Simulation summary

r²SCAN predicts that ordered CaCd₀.₇₅Zn₀.₂₅Hf₂O₆ (Pmc2₁) has an energy of formation of -3.22 eV per atom. r2SCAN+rVV10 predicts that LiGa₃As₂Te₂ (F-43m) has an energy of formation of -0.48 eV per atom. r²SCAN predicts that Ba₂CaThH₂O₄ (P2₁/c) has an energy of formation of -2.60 eV per atom. r²SCAN gives half-Heusler HfCoSb an energy of formation of -0.69 eV per atom. r2SCANh gives YCu16In8B7Se32 (P-4) an energy of formation of -0.45 eV per atom. r2SCAN+rVV10 gives BaCuAs (P6₃/mmc) an energy of formation of -0.91 eV per atom. r²SCAN predicts that Zr8O3N9 (R-3) has an energy of formation of -2.15 eV per atom. r2SCAN+rVV10 gives Hg₂Ta₂O₇ (Fd-3m) an energy of formation of -2.21 eV per atom.